Calculated properties

Q: What does r2SCAN+rVV10 give for amorphous Zr39Te61 oxide (remark: a learned potential made the glass)?
A: The mass density ρm is 5.25 g/cc.

Task: estimate the r2SCAN+rVV10 result for amorphous 55HfO2·45ZrO2 (remark: a learned potential made the glass).
Answer: vibrational specific heat (harmonic, T = 500 K) 0.391 J/(g K) and vibrational specific heat (harmonic, T = 600 K) 0.403 J/(g K)

Q: What does r2SCAN+rVV10 give for amorphous Ge18Se48Te34 (remark: a learned potential made the glass; this method failed its lab check; its conductivities tend to be low)?
A: The Allen-Feldman thermal conductivity at 600 K is 0.124 W m⁻¹ K⁻¹.

Q: What does r2SCAN+rVV10 give for amorphous Si0.63La0.37O0.558N0.838 (remark: a learned potential made the glass)?
A: The average Born effective charge of La is 4.03 e, the average Born effective charge of N is -2.63 e, the average Born effective charge of O is -2.27 e and the average Born effective charge of Si is 3.15 e.

Q: What does r2SCAN+rVV10 give for amorphous 60.2Ga2O3·25In2O3·14.8ZnO (remark: a learned potential made the glass)?
A: The optical dielectric constant is 3.89 and the static relative permittivity is 14.6.

Task: estimate the r2SCAN meta-GGA result for amorphous Al0.72Sr0.17Si0.11O1.015N0.303 (remark: a learned potential made the glass).
Answer: static relative permittivity 9.470

Task: estimate the r2SCAN meta-GGA result for a Mg-on-In substitution in amorphous In40O60 (mean value for the sites sampled) (remark: the same calculation in HSE06 failed its lab check; a learned potential made the glass).
Answer: (-/0) defect level above the top of the valence band 0.22 eV

Task: estimate the r2SCAN+rVV10 result for amorphous As38Ge32Te30 (remark: a learned potential made the glass; its conductivities tend to be high).
Answer: κ_min (Cahill-Pohl, 300 K) 0.34 W m⁻¹ K⁻¹, Cahill-Pohl minimum thermal conductivity at high temperature 0.35 W m⁻¹ K⁻¹, longitudinal acoustic velocity 2.76 km s⁻¹ and transverse speed of sound 1.56 km s⁻¹

Task: estimate the r2SCAN+rVV10 result for amorphous C75H25 (at.%, density 1.807 g/cm³) (remark: a learned potential made the glass).
Answer: scalar pressure P 0.2 GPa

Q: What does r2SCAN+rVV10 give for amorphous As50Te40Se10 (remark: a learned potential made the glass; this method failed its lab check; its conductivities tend to be low)?
A: The Allen-Feldman thermal conductivity at 100 K is 0.129 W m⁻¹ K⁻¹, the Allen-Feldman thermal conductivity at 150 K is 0.135 W m⁻¹ K⁻¹, the Allen-Feldman thermal conductivity at 200 K is 0.137 W m⁻¹ K⁻¹, the Allen-Feldman thermal conductivity at 250 K is 0.138 W m⁻¹ K⁻¹, the Allen-Feldman thermal conductivity at 400 K is 0.139 W m⁻¹ K⁻¹ and the Allen-Feldman thermal conductivity at 500 K is 0.139 W m⁻¹ K⁻¹.

Q: What does r2SCAN meta-GGA give for amorphous Ta61Al19Nb12Si8 oxide (remark: a learned potential made the glass)?
A: The static relative permittivity is 13.851.

Q: What does r2SCAN+rVV10 give for amorphous Si0.72Ca0.17B0.11O0.562N0.809 (remark: a learned potential made the glass)?
A: The optical dielectric constant is 3.31 and the static relative permittivity is 8.25.